First-principles data

Pb2 Rb3 Se6 U1 (space group C2/m, no. 12) / r²SCAN+rVV10 / mean Bader charge (Rb): 0.79 e / mean Bader charge (Pb): 0.97 e / mean Bader charge (U): 2.02 e / mean Bader charge (Se): -1.05 e
Ca3 Ga1 (space group P4_2/n, no. 86) / r²SCAN / energy of formation: -0.28 eV per atom
Al1 Cu2 S1 Se2 (space group Cc, no. 9) / r²SCAN / volume: 20.1 Å³ per atom
BaAgSe2 (space group P4/mmm) / r²SCAN+rVV10 / interband ε2 (3 eV): 1.5 / interband ε2 (5 eV): 4.4
Cd6 Li1 Mg1 (space group P-6m2, no. 187) / r²SCAN / mean Bader charge (Li): 0.87 e / mean Bader charge (Mg): 1.53 e / mean Bader charge (Cd): -0.40 e
Hf1 Mg1 Pt6 (space group P4/mmm, no. 123) / r²SCAN / elastic constant (C11): 328 GPa / elastic constant (C12): 173 GPa / elastic constant (C13): 179 GPa / elastic constant (C33): 321 GPa / elastic constant (C44): 121 GPa / elastic constant (C66): 116 GPa
Cu1 Rh1 Sn1 Zr1 (space group F-43m, no. 216) / HSE06 / theoretical band gap: 0.16 eV
Be1 Ge2 O6 Sr1 (space group C2/c, no. 15) / r²SCAN / volume: 13.1 Å³ per atom
S4 Sn1 Ti1 (space group C2/m, no. 12) / HSE06 / theoretical band gap: 0.56 eV
Mn3 O8 Sn1 (space group P2, no. 3) / r²SCAN+U / mean Bader basin volume (Mn): 6.7 Å³ / mean Bader basin volume (Sn): 9.5 Å³ / mean Bader basin volume (O): 11.0 Å³
Ag1 Bi2 Nb1 O6 (space group P2_1/c, no. 14) / r²SCAN shifted to the HSE06 gap / refractive index at 589 nm (at 24° from a): 2.46 / refractive index at 589 nm (along b): 2.51 / refractive index at 589 nm (at 53° from c): 2.59
Cu1 Ir1 Sn1 Ti1 (space group F-43m, no. 216) / r²SCAN / mean electron mass: 2.10 electron masses
BiMnSe3 (space group P21/m) / r²SCAN+rVV10 / site moments (Mn): 3.93 μB
CaMg3 (space group P63/mmc) / r²SCAN / width of hyperbolic range: 0.00 eV / mean interband ε2 from 800 to 2500 nm: 42
Zr3Al3Si2 (space group P-62m) / r²SCAN / states at the Fermi level per eV per atom of its element (Zr 4d): 0.99 / states at the Fermi level per eV per atom of its element (Al 3p): 0.12 / states at the Fermi level per eV per atom of its element (Si 3p): 0.064
Ag2 Np1 Se4 Tl2 (space group C2/m, no. 12) / HSE06 / theoretical least direct gap: 1.60 eV
Ca1 Ge2 N4 Yb1 (space group I-4, no. 82) / r²SCAN / mean Bader charge (Ca): 1.47 e / mean Bader charge (Yb): 1.52 e / mean Bader charge (Ge): 1.99 e / mean Bader charge (N): -1.74 e
Ba3 Cl2 Ge1 (space group Immm, no. 71) / r²SCAN+rVV10 / energy of formation: -1.82 eV per atom
Cd1 In1 Mg6 (space group P-6m2, no. 187) / r²SCAN / resistivity times mean free path along worst axis: 14.1 ×10⁻¹⁶ Ω m²
Pd2CuAl (space group P4/mmm) / r²SCAN / nearest neighbours (Pd–Al): 2.63 Å / nearest neighbours (Pd–Cu): 2.63 Å
Co10 Fe1 Ga5 Mn4 (space group R-3m, no. 166) / r²SCAN / states at the Fermi level: 0.57 per eV per atom
B2 Mg2 Ru5 Si1 (space group P4/mbm, no. 127) / r²SCAN / volume: 12.4 Å³ per atom
La2 Sn1 (space group Pnma, no. 62) / r²SCAN / net moment: 0.00 μB per atom
Cl6 Co1 Hf1 (space group C2/c, no. 15) / r²SCAN+U+rVV10 / electron mass (along b): 6.5 m_e / electron mass (along a): 19 m_e